Calculated properties

the gas-phase reaction Hf(CH3)2Cp2 + Si(OH)2(OSiH3)2 → Hf(OSi(OH)(OSiH3)2)(CH3)2Cp + CpH, second reactant: a molecular model of a geminal silanol; surface modeled: silica; transition-state theory with Eckart tunneling on PBE0-D3(BJ)//ωB97X-D3(BJ) (remark: not checked against measurements; part of the path wasn't followed, so the barrier may be higher); log10 of the rate constant in cm³ molecule⁻¹ s⁻¹ (100 °C, high-pressure limit): -23.8; log10 of the rate constant in cm³ molecule⁻¹ s⁻¹ (200 °C, high-pressure limit): -22.6; log10 of the rate constant in cm³ molecule⁻¹ s⁻¹ (300 °C, high-pressure limit): -21.7; log10 of the rate constant in cm³ molecule⁻¹ s⁻¹ (400 °C, high-pressure limit): -21.0
the gas-phase reaction C6H5NH2 + Si(NH2)(OSiH3)3 → NH3 + Si(OSiH3)3(NHC6H5), second reactant: a molecular model of an amino group on oxide; surface modeled: silicon oxynitride; transition-state theory with Eckart tunneling on PBE0-D3(BJ)//ωB97X-D3(BJ) (remark: not checked against measurements); log10 of the rate constant in cm³ molecule⁻¹ s⁻¹ (100 °C, high-pressure limit): -32.0; log10 of the rate constant in cm³ molecule⁻¹ s⁻¹ (200 °C, high-pressure limit): -29.1; log10 of the rate constant in cm³ molecule⁻¹ s⁻¹ (300 °C, high-pressure limit): -27.2; log10 of the rate constant in cm³ molecule⁻¹ s⁻¹ (400 °C, high-pressure limit): -25.8
gas-phase silylation Rh(acac)(cod) + Si2H6 → Rh(SiH3)(cod) + SiH3OC(CH3)(CHC(CH3)(O)), acac: acetylacetonate, cod: 1,5-cyclooctadiene; transition-state theory with Eckart tunneling on ωB97M-V//ωB97X-D3(BJ) (remark: not checked against measurements; a far lower saddle may exist); log10 of the rate constant in cm³ molecule⁻¹ s⁻¹ (100 °C, high-pressure limit): -21.9; log10 of the rate constant in cm³ molecule⁻¹ s⁻¹ (200 °C, high-pressure limit): -20.4; log10 of the rate constant in cm³ molecule⁻¹ s⁻¹ (300 °C, high-pressure limit): -19.5; log10 of the rate constant in cm³ molecule⁻¹ s⁻¹ (400 °C, high-pressure limit): -18.8
MoOF4 + SiH2Cl2 → MoH(O)F3 + SiHCl2F (gas-phase ligand exchange); transition-state theory with Eckart tunneling on r2SCAN-D4//ωB97X-D3(BJ) (remark: not checked against measurements); log10 of the rate constant in cm³ molecule⁻¹ s⁻¹ (100 °C, high-pressure limit): -25.0; log10 of the rate constant in cm³ molecule⁻¹ s⁻¹ (200 °C, high-pressure limit): -22.9; log10 of the rate constant in cm³ molecule⁻¹ s⁻¹ (300 °C, high-pressure limit): -21.4; log10 of the rate constant in cm³ molecule⁻¹ s⁻¹ (400 °C, high-pressure limit): -20.4
gas-phase reaction WF6 + Si(OH)2(OSiH3)2 → W(OSi(OH)(OSiH3)2)F5 + HF, second reactant: a molecular model of a geminal silanol; surface modeled: silica; transition-state theory with Eckart tunneling on PBE0-D3(BJ)//ωB97X-D3(BJ) (remark: not checked against measurements); log10 of the rate constant in cm³ molecule⁻¹ s⁻¹ (100 °C, high-pressure limit): -23.5; log10 of the rate constant in cm³ molecule⁻¹ s⁻¹ (200 °C, high-pressure limit): -22.0; log10 of the rate constant in cm³ molecule⁻¹ s⁻¹ (300 °C, high-pressure limit): -20.9; log10 of the rate constant in cm³ molecule⁻¹ s⁻¹ (400 °C, high-pressure limit): -20.2
gas-phase reaction Hf(CH3)2Cp2 + Si(NH2)4 → Hf(NHSi(NH2)3)(CH3)Cp2 + CH4, second reactant: a molecular model of an amino group; surface modeled: silicon nitride; transition-state theory with Eckart tunneling on PW6B95-D3(BJ)//ωB97X-D3(BJ) (remark: not checked against measurements); log10 of the rate constant in cm³ molecule⁻¹ s⁻¹ (100 °C, high-pressure limit): -24.1; log10 of the rate constant in cm³ molecule⁻¹ s⁻¹ (200 °C, high-pressure limit): -22.6; log10 of the rate constant in cm³ molecule⁻¹ s⁻¹ (300 °C, high-pressure limit): -21.7; log10 of the rate constant in cm³ molecule⁻¹ s⁻¹ (400 °C, high-pressure limit): -20.9
silylation channel of the gas-phase Ga(C2H5)3 + SiH4 reaction leading to Ga(C2H5)2(SiH3) + C2H6; transition-state theory with Eckart tunneling on PW6B95-D3(BJ)//ωB97X-D3(BJ) (remark: not checked against measurements); log10 of the rate constant in cm³ molecule⁻¹ s⁻¹ (100 °C, high-pressure limit): -30.4; log10 of the rate constant in cm³ molecule⁻¹ s⁻¹ (200 °C, high-pressure limit): -26.8; log10 of the rate constant in cm³ molecule⁻¹ s⁻¹ (300 °C, high-pressure limit): -24.4; log10 of the rate constant in cm³ molecule⁻¹ s⁻¹ (400 °C, high-pressure limit): -22.7
RhCl(CO)2 + Si2H6 → RhH(CO)2 + SiH3SiH2Cl (gas-phase ligand exchange); transition-state theory with Eckart tunneling on r2SCAN-D4//ωB97X-D3(BJ) (remark: not checked against measurements; one step's saddle wasn't found in DFT; overstated, as the saddle lies below the reactants; the pair may be trapped as a complex); log10 of the rate constant in cm³ molecule⁻¹ s⁻¹ (100 °C, high-pressure limit): -9.9; log10 of the rate constant in cm³ molecule⁻¹ s⁻¹ (200 °C, high-pressure limit): -9.8; log10 of the rate constant in cm³ molecule⁻¹ s⁻¹ (300 °C, high-pressure limit): -10.1; log10 of the rate constant in cm³ molecule⁻¹ s⁻¹ (400 °C, high-pressure limit): -10.7
the gas-phase protolysis WOF4 + N2H4 → WO(NH2NH)F3 + HF; transition-state theory with Eckart tunneling on PW6B95-D3(BJ)//ωB97X-D3(BJ) (remark: the same calculation in ωB97M-V missed its lab check on rates); log10 of the rate constant in cm³ molecule⁻¹ s⁻¹ (100 °C, high-pressure limit): -15.8; log10 of the rate constant in cm³ molecule⁻¹ s⁻¹ (200 °C, high-pressure limit): -15.6; log10 of the rate constant in cm³ molecule⁻¹ s⁻¹ (300 °C, high-pressure limit): -15.4; log10 of the rate constant in cm³ molecule⁻¹ s⁻¹ (400 °C, high-pressure limit): -15.2
gas-phase silylation Cu(iPr-amd) + Si2H6 → Cu(SiH3) + SiH3N(C(CH3)(NCH(CH3)2))(CH(CH3)2), iPr-amd: N,N'-diisopropylacetamidinate; transition-state theory with Eckart tunneling on r2SCAN-D4//ωB97X-D3(BJ) (remark: not checked against measurements; overstated, as the saddle lies below the reactants); log10 of the rate constant in cm³ molecule⁻¹ s⁻¹ (100 °C, high-pressure limit): -9.5; log10 of the rate constant in cm³ molecule⁻¹ s⁻¹ (200 °C, high-pressure limit): -9.4; log10 of the rate constant in cm³ molecule⁻¹ s⁻¹ (300 °C, high-pressure limit): -9.5; log10 of the rate constant in cm³ molecule⁻¹ s⁻¹ (400 °C, high-pressure limit): -10.0
gas-phase reaction WCl5 + SiH(OSiH3)3 → WHCl4 + SiCl(OSiH3)3, second reactant: a molecular model of a hydride; surface modeled: silica; transition-state theory with Eckart tunneling on r2SCAN-D4//ωB97X-D3(BJ) (remark: not checked against measurements; strong spin-orbit coupling is left out); log10 of the rate constant in cm³ molecule⁻¹ s⁻¹ (100 °C, high-pressure limit): -22.6; log10 of the rate constant in cm³ molecule⁻¹ s⁻¹ (200 °C, high-pressure limit): -21.2; log10 of the rate constant in cm³ molecule⁻¹ s⁻¹ (300 °C, high-pressure limit): -20.2; log10 of the rate constant in cm³ molecule⁻¹ s⁻¹ (400 °C, high-pressure limit): -19.5
the gas-phase reaction CH3CH2OH + SiH(OSiH3)3 → H2 + Si(OSiH3)3(OCH2CH3), second reactant: a molecular model of a hydride; surface modeled: silica; transition-state theory with Eckart tunneling on PBE0-D3(BJ)//ωB97X-D3(BJ) (remark: not checked against measurements); log10 of the rate constant in cm³ molecule⁻¹ s⁻¹ (100 °C, high-pressure limit): -29.8; log10 of the rate constant in cm³ molecule⁻¹ s⁻¹ (200 °C, high-pressure limit): -26.8; log10 of the rate constant in cm³ molecule⁻¹ s⁻¹ (300 °C, high-pressure limit): -24.8; log10 of the rate constant in cm³ molecule⁻¹ s⁻¹ (400 °C, high-pressure limit): -23.4
gas-phase proton-transfer reaction RhF6 + N2H4 → Rh(NH2NH)F5 + HF; transition-state theory with Eckart tunneling on PBE0-D3(BJ)//ωB97X-D3(BJ) (remark: the same calculation in ωB97M-V missed its lab check on rates; in ωB97M-V at 300 °C it's limited by collisions, so only an upper bound; overstated, as the saddle lies below the reactants); log10 of the rate constant in cm³ molecule⁻¹ s⁻¹ (100 °C, high-pressure limit): -9.4; log10 of the rate constant in cm³ molecule⁻¹ s⁻¹ (200 °C, high-pressure limit): -9.3; log10 of the rate constant in cm³ molecule⁻¹ s⁻¹ (300 °C, high-pressure limit): -9.3; log10 of the rate constant in cm³ molecule⁻¹ s⁻¹ (400 °C, high-pressure limit): -9.3
gas-phase reaction RuO4 + B(OH)(OSiH3)2 → RuO3(OB(OSiH3)2)(OH), second reactant: a molecular model of boron's hydroxyl; surface modeled: silica; transition-state theory with Eckart tunneling on PW6B95-D3(BJ)//ωB97X-D3(BJ) (remark: not checked against measurements); log10 of the rate constant in cm³ molecule⁻¹ s⁻¹ (100 °C, high-pressure limit): -31.7; log10 of the rate constant in cm³ molecule⁻¹ s⁻¹ (200 °C, high-pressure limit): -28.1; log10 of the rate constant in cm³ molecule⁻¹ s⁻¹ (300 °C, high-pressure limit): -25.7; log10 of the rate constant in cm³ molecule⁻¹ s⁻¹ (400 °C, high-pressure limit): -24.0
silylation channel of the gas-phase BCl3 + SiHCl3 reaction leading to BCl2SiCl3 + HCl; transition-state theory with Eckart tunneling on PW6B95-D3(BJ)//ωB97X-D3(BJ) (remark: not checked against measurements); log10 of the rate constant in cm³ molecule⁻¹ s⁻¹ (100 °C, high-pressure limit): -40.4; log10 of the rate constant in cm³ molecule⁻¹ s⁻¹ (200 °C, high-pressure limit): -34.9; log10 of the rate constant in cm³ molecule⁻¹ s⁻¹ (300 °C, high-pressure limit): -31.3; log10 of the rate constant in cm³ molecule⁻¹ s⁻¹ (400 °C, high-pressure limit): -28.7
silylation channel of the gas-phase ZnCl2 + SiH4 reaction leading to Zn(SiH3)Cl + HCl; transition-state theory with Eckart tunneling on r2SCAN-D4//ωB97X-D3(BJ) (remark: not checked against measurements); log10 of the rate constant in cm³ molecule⁻¹ s⁻¹ (100 °C, high-pressure limit): -29.2; log10 of the rate constant in cm³ molecule⁻¹ s⁻¹ (200 °C, high-pressure limit): -25.5; log10 of the rate constant in cm³ molecule⁻¹ s⁻¹ (300 °C, high-pressure limit): -23.0; log10 of the rate constant in cm³ molecule⁻¹ s⁻¹ (400 °C, high-pressure limit): -21.2
abstraction Pt(CH3)2(CO)2(g) + H(g) → Pt(CH2)(CH3)(CO)2(g) + H2(g); transition-state theory with Eckart tunneling on CCSD(T)//ωB97X-D3(BJ) (remark: not checked against measurements; its basis overbinds saddles with such heavy atoms, so the barrier is probably too low); log10 of the rate constant in cm³ molecule⁻¹ s⁻¹ (100 °C, high-pressure limit): -14.6; log10 of the rate constant in cm³ molecule⁻¹ s⁻¹ (200 °C, high-pressure limit): -13.9; log10 of the rate constant in cm³ molecule⁻¹ s⁻¹ (300 °C, high-pressure limit): -13.3; log10 of the rate constant in cm³ molecule⁻¹ s⁻¹ (400 °C, high-pressure limit): -12.9
gas-phase proton-transfer reaction SiH2Cl2 + (CH3)3CNH2 → SiH2ClNHC(CH3)3 + HCl; transition-state theory with Eckart tunneling on ωB97M-V//ωB97X-D3(BJ) (remark: this method missed its lab check on rates); log10 of the rate constant in cm³ molecule⁻¹ s⁻¹ (100 °C, high-pressure limit): -17.6; log10 of the rate constant in cm³ molecule⁻¹ s⁻¹ (200 °C, high-pressure limit): -17.1; log10 of the rate constant in cm³ molecule⁻¹ s⁻¹ (300 °C, high-pressure limit): -16.8; log10 of the rate constant in cm³ molecule⁻¹ s⁻¹ (400 °C, high-pressure limit): -16.5
abstraction MoO2I2(g) + H(g) → MoO2I(g) + HI(g); transition-state theory with Eckart tunneling on CCSD(T)//ωB97X-D3(BJ) (remark: not checked against measurements; in ωB97M-V at 300 °C it's limited by collisions, so only an upper bound; part of the path wasn't followed, so the barrier may be higher; a far lower saddle may exist; overstated, as the saddle lies below the reactants; its basis overbinds saddles with such heavy atoms, so the barrier is probably too low); log10 of the rate constant in cm³ molecule⁻¹ s⁻¹ (100 °C, high-pressure limit): -8.7; log10 of the rate constant in cm³ molecule⁻¹ s⁻¹ (200 °C, high-pressure limit): -8.6; log10 of the rate constant in cm³ molecule⁻¹ s⁻¹ (300 °C, high-pressure limit): -8.6; log10 of the rate constant in cm³ molecule⁻¹ s⁻¹ (400 °C, high-pressure limit): -8.5
the gas-phase ligand exchange Cu(dmap)2 + Si2H6 → CuH(dmap) + CH3N(CH3)CH2CH(CH3)OSiH2SiH3, dmap: 1-dimethylamino-2-propoxide; transition-state theory with Eckart tunneling on PW6B95-D3(BJ)//ωB97X-D3(BJ) (remark: not checked against measurements); log10 of the rate constant in cm³ molecule⁻¹ s⁻¹ (100 °C, high-pressure limit): -17.2; log10 of the rate constant in cm³ molecule⁻¹ s⁻¹ (200 °C, high-pressure limit): -16.8; log10 of the rate constant in cm³ molecule⁻¹ s⁻¹ (300 °C, high-pressure limit): -16.5; log10 of the rate constant in cm³ molecule⁻¹ s⁻¹ (400 °C, high-pressure limit): -16.2
gas-phase protolysis Cu(acac)2 + HI → Cu(acac)I + Hacac, Hacac: acetylacetone (enol), acac: acetylacetonate; transition-state theory with Eckart tunneling on PBE0-D3(BJ)//ωB97X-D3(BJ) (remark: the same calculation in ωB97M-V missed its lab check on rates; overstated, as the saddle lies below the reactants); log10 of the rate constant in cm³ molecule⁻¹ s⁻¹ (100 °C, high-pressure limit): -12.5; log10 of the rate constant in cm³ molecule⁻¹ s⁻¹ (200 °C, high-pressure limit): -12.8; log10 of the rate constant in cm³ molecule⁻¹ s⁻¹ (300 °C, high-pressure limit): -13.0; log10 of the rate constant in cm³ molecule⁻¹ s⁻¹ (400 °C, high-pressure limit): -13.1
the gas-phase addition WO2Cl2 + SiH4 → WH(O)(SiH3O)Cl2; transition-state theory with Eckart tunneling on ωB97M-V//ωB97X-D3(BJ) (remark: not checked against measurements; may be far slower at low pressure); log10 of the rate constant in cm³ molecule⁻¹ s⁻¹ (100 °C, high-pressure limit): -23.0; log10 of the rate constant in cm³ molecule⁻¹ s⁻¹ (200 °C, high-pressure limit): -20.9; log10 of the rate constant in cm³ molecule⁻¹ s⁻¹ (300 °C, high-pressure limit): -19.6; log10 of the rate constant in cm³ molecule⁻¹ s⁻¹ (400 °C, high-pressure limit): -18.6
gas-phase abstraction Ru(chd)(CO)3 + NH2 → Ru(cyclo[CH2CHCHCHCHCH])(CO)3 + NH3, chd: 1,3-cyclohexadiene; transition-state theory with Eckart tunneling on PW6B95-D3(BJ)//ωB97X-D3(BJ) (remark: not checked against measurements); log10 of the rate constant in cm³ molecule⁻¹ s⁻¹ (100 °C, high-pressure limit): -13.8; log10 of the rate constant in cm³ molecule⁻¹ s⁻¹ (200 °C, high-pressure limit): -13.7; log10 of the rate constant in cm³ molecule⁻¹ s⁻¹ (300 °C, high-pressure limit): -13.5; log10 of the rate constant in cm³ molecule⁻¹ s⁻¹ (400 °C, high-pressure limit): -13.4
the gas-phase oxidative addition PtCl2(CO)2 + HI → PtHCl2I(CO)2; transition-state theory with Eckart tunneling on ωB97M-V//ωB97X-D3(BJ) (remark: this method missed its lab check on rates; may be far slower at low pressure); log10 of the rate constant in cm³ molecule⁻¹ s⁻¹ (100 °C, high-pressure limit): -29.0; log10 of the rate constant in cm³ molecule⁻¹ s⁻¹ (200 °C, high-pressure limit): -25.7; log10 of the rate constant in cm³ molecule⁻¹ s⁻¹ (300 °C, high-pressure limit): -23.5; log10 of the rate constant in cm³ molecule⁻¹ s⁻¹ (400 °C, high-pressure limit): -21.9
SiCl(CH3)3 + Si2H6 → SiH(CH3)3 + SiH3SiH2Cl (gas-phase ligand exchange); transition-state theory with Eckart tunneling on CCSD(T)//ωB97X-D3(BJ) (remark: not checked against measurements); log10 of the rate constant in cm³ molecule⁻¹ s⁻¹ (100 °C, high-pressure limit): -41.5; log10 of the rate constant in cm³ molecule⁻¹ s⁻¹ (200 °C, high-pressure limit): -35.7; log10 of the rate constant in cm³ molecule⁻¹ s⁻¹ (300 °C, high-pressure limit): -32.0; log10 of the rate constant in cm³ molecule⁻¹ s⁻¹ (400 °C, high-pressure limit): -29.3
the gas-phase oxidative addition IrCl(CO)3 + SiH4 → IrH(SiH3)Cl(CO)3; transition-state theory with Eckart tunneling on ωB97M-V//ωB97X-D3(BJ) (remark: this method missed its lab check on rates; may be far slower at low pressure); log10 of the rate constant in cm³ molecule⁻¹ s⁻¹ (100 °C, high-pressure limit): -15.3; log10 of the rate constant in cm³ molecule⁻¹ s⁻¹ (200 °C, high-pressure limit): -14.8; log10 of the rate constant in cm³ molecule⁻¹ s⁻¹ (300 °C, high-pressure limit): -14.4; log10 of the rate constant in cm³ molecule⁻¹ s⁻¹ (400 °C, high-pressure limit): -14.2
abstraction SiH(CH3)3(g) + H(g) → Si(CH3)3(g) + H2(g); transition-state theory with Eckart tunneling on PW6B95-D3(BJ)//ωB97X-D3(BJ) (remark: a lower saddle may exist); log10 of the rate constant in cm³ molecule⁻¹ s⁻¹ (100 °C, high-pressure limit): -10.8; log10 of the rate constant in cm³ molecule⁻¹ s⁻¹ (200 °C, high-pressure limit): -10.7; log10 of the rate constant in cm³ molecule⁻¹ s⁻¹ (300 °C, high-pressure limit): -10.6; log10 of the rate constant in cm³ molecule⁻¹ s⁻¹ (400 °C, high-pressure limit): -10.5
gas-phase reaction CoCp(CO) + Si(OH)2(OSiH3)2 → CoH(OSi(OH)(OSiH3)2)Cp(CO), second reactant: a molecular model of a geminal silanol; surface modeled: silica; transition-state theory with Eckart tunneling on r2SCAN-D4//ωB97X-D3(BJ) (remark: not checked against measurements; needs a change of spin, so may be far slower); log10 of the rate constant in cm³ molecule⁻¹ s⁻¹ (100 °C, singlet path, high-pressure limit): -21.5; log10 of the rate constant in cm³ molecule⁻¹ s⁻¹ (200 °C, singlet path, high-pressure limit): -20.7; log10 of the rate constant in cm³ molecule⁻¹ s⁻¹ (300 °C, singlet path, high-pressure limit): -20.1; log10 of the rate constant in cm³ molecule⁻¹ s⁻¹ (400 °C, singlet path, high-pressure limit): -19.7
gas-phase reaction Hf(CH3)2Cp2 + cyclo[CH2SiH2CH2SiH2] → Hf(CH2SiH2CH2SiH2CH3)(CH3)Cp2, second reactant: a molecular model of a carbosilane ring of two Si; surface modeled: a low-k organosilicate; transition-state theory with Eckart tunneling on ωB97M-V//ωB97X-D3(BJ) (remark: not checked against measurements; another of the model's groups binds in the highest saddle, which may lie too low); log10 of the rate constant in cm³ molecule⁻¹ s⁻¹ (100 °C, high-pressure limit): -39.3; log10 of the rate constant in cm³ molecule⁻¹ s⁻¹ (200 °C, high-pressure limit): -34.7; log10 of the rate constant in cm³ molecule⁻¹ s⁻¹ (300 °C, high-pressure limit): -31.7; log10 of the rate constant in cm³ molecule⁻¹ s⁻¹ (400 °C, high-pressure limit): -29.5
the gas-phase protolysis CoCp2 + N2H4 → Co(NH2NH)Cp + CpH; transition-state theory with Eckart tunneling on PBE0-D3(BJ)//ωB97X-D3(BJ) (remark: the same calculation in ωB97M-V missed its lab check on rates); log10 of the rate constant in cm³ molecule⁻¹ s⁻¹ (100 °C, high-pressure limit): -29.3; log10 of the rate constant in cm³ molecule⁻¹ s⁻¹ (200 °C, high-pressure limit): -26.1; log10 of the rate constant in cm³ molecule⁻¹ s⁻¹ (300 °C, high-pressure limit): -23.9; log10 of the rate constant in cm³ molecule⁻¹ s⁻¹ (400 °C, high-pressure limit): -22.4
silylation channel of the gas-phase MoF6 + Si2H6 reaction leading to Mo(SiH3)F5 + SiH3F; transition-state theory with Eckart tunneling on r2SCAN-D4//ωB97X-D3(BJ) (remark: not checked against measurements); log10 of the rate constant in cm³ molecule⁻¹ s⁻¹ (100 °C, high-pressure limit): -37.5; log10 of the rate constant in cm³ molecule⁻¹ s⁻¹ (200 °C, high-pressure limit): -32.7; log10 of the rate constant in cm³ molecule⁻¹ s⁻¹ (300 °C, high-pressure limit): -29.5; log10 of the rate constant in cm³ molecule⁻¹ s⁻¹ (400 °C, high-pressure limit): -27.2
gas-phase protolysis Rh(C2H4)2Cp + CH3OH → Rh(C2H4)2(CH3O) + CpH; transition-state theory with Eckart tunneling on ωB97M-V//ωB97X-D3(BJ) (remark: this method missed its lab check on rates); log10 of the rate constant in cm³ molecule⁻¹ s⁻¹ (100 °C, high-pressure limit): -33.7; log10 of the rate constant in cm³ molecule⁻¹ s⁻¹ (200 °C, high-pressure limit): -29.8; log10 of the rate constant in cm³ molecule⁻¹ s⁻¹ (300 °C, high-pressure limit): -27.2; log10 of the rate constant in cm³ molecule⁻¹ s⁻¹ (400 °C, high-pressure limit): -25.4